DFT results

With HSE06+D3(BJ), we obtain for the neutral nitrogen vacancy (V_N) in AgNCO in Cmcm (32-atom cell, from the pure elements) (remark: doubtful: it includes the strain energy of another functional's geometry) a formation energy of -0.55 eV.
With HSE12, we obtain for the (100) surface of BaGeO3 in P212121 (4.6 Å film) a calculated band gap of 5.85 eV.
With r²SCAN, we obtain for InRhY(10-10) in P-62m (6.4 Å film) a mean distance to the nearest neighbour of 2.767 Å, a distance between the film's outermost nuclei of 4.893 Å and a shortest distance between two atoms of 2.696 Å.
Calculations on ZnRu4Hf5 in P4/mmm with MACE-MPA-0 (machine-learned potential) yield a volume of 17.3 Å³/atom.
With BEEF-vdW, we obtain for NiPdCo4(11-20) in P-6m2 (6.3 Å film) a work function of 4.74 eV.
With PBEsol, we obtain for PtSc6Te2 in P-62m (remark: without LO-TO splitting) a highest zone-center phonon frequency of 258 cm-1.
With PBEsol+DMFT, we obtain for MnFe11Ir4 in Pm-3m a calculated band gap of 0.00 eV.
With PBEsol+D3(BJ), we obtain for the (110) surface of SrTl in Pm-3m (17.0 Å film) a work function of 3.05 eV.
With HSE06, we obtain for WC-type RuB(11-20) (8.5 Å film) a calculated band gap of 0.00 eV.
With HSE06, we obtain for Zn3Hg3S2Se4 in P3m1 a lattice constant a of 4.129 Å and a lattice constant c of 20.41 Å.
Calculations on CrV8(1 0 1) in I4/mmm (11.1 Å film) with HISS yield a calculated band gap of 0.00 eV.
Calculations on neutral antisite phosphorus on the gallium sublattice (P_Ga) (site 2 of 2) in AlGa3P2As2 in Cmm2 (32-atom cell) with r²SCAN yield a mean outward shift of the defect site's first shell of neighbours of 0.061 Å and a largest shift of a host atom of 0.146 Å.
With r²SCAN, we obtain for Cr2CoTe4 in C2/m a shortest distance between two atoms of 2.700 Å.
Calculations on a neutral O interstitial in Sr4CaAl9 in R-3m (28-atom cell) with PBEsol yield a density of states within about 0.4 eV of the Fermi level of 0.425 states/eV per atom.
Calculations on a nickel atom occupying a ruthenium lattice site (Ni_Ru) (8-fold site) in Al2RhRu2Nb in P4mm (1 in 8) with r²SCAN yield a substitution energy of 0.24 eV.
Calculations on La6CSb2(1 1 1) in Fm-3m (17.3 Å film) with r2SCAN-L yield a density of states within about 0.2 eV of the Fermi level of 1.315 states/eV per atom.